DFT results

Within DFT (PBEsol), B20 AlPt is found to have a cell volume per atom of 14.4 A^3/atom.

Within DFT (r2SCAN), Fe4Co3PdB4 (Amm2) is found to have a D(E) averaged from about 0.4 eV below to about 0.4 eV above E_F of 0.507 states/eV per atom, a spin polarization around the Fermi energy of -51.45 % and a maximum local spin moment of 2.600 μ_B.

Within HSE06+D3(BJ), monoclinic C₄H₉NO₄Se (Pc) (at 4.5 GPa) is found to have a calculated band gap E_g of 4.88 eV.

WCo3Si5 (I-4m2) (+1.6% biaxial strain in the (001) plane) was studied in hybrid DFT (HSE06), where its cell volume per atom equals 13.2 A^3/atom.

Within PET-OMat-S+D3(BJ) (machine-learned potential), Al2SeS (Cm) is found to have a bulk modulus B of 22 GPa.

A sheet of NbSeTe (on the lattice of MoSeTe) was studied in DFT (r2SCAN) (remark: doubtful), where its work function φ equals 4.95 eV.

Hf3Sn2S3Se7 (P3m1) was studied in MS0 (remark: doubtful: it includes the strain energy of another functional's geometry), where its E_form equals -1.03 eV/atom.

Within DFT (LDA), tetragonal Ba₂GeHfO₆ (P4/mmm) is found to have a calculated minimum direct band gap of 1.992 eV.

Within DFT (r2SCAN), orthorhombic B₆Nb₅ (Cmmm) (under biaxial strain of -1% in the (001) plane) is found to have a distance from Nb to its farthest first-shell neighbor of 2.552 angstrom and a relative change in the (001) interplanar spacing of 0.670 %.

Sc3FeO6 (Cmc21) (spins alternating (001) planes) was studied in Hartree-Fock, where its calculated minimum direct band gap equals 14.35 eV.

monoclinic GaRu₄Y₄ (C2/m) (with the lattice vectors of Y₄Co₄Ga) was studied in hybrid DFT (HSE06) (remark: doubtful: it relaxed to a cell whose proportions differ from the given one's by over 8%), where its D(E) averaged from about 0.2 eV below to about 0.2 eV above E_F equals 0.563 states/eV per atom.

tetragonal AlAu₂Ti₂Tl (P4̄m2) was studied in DFT (r2SCAN), where its cell volume per atom equals 19.9 A^3/atom.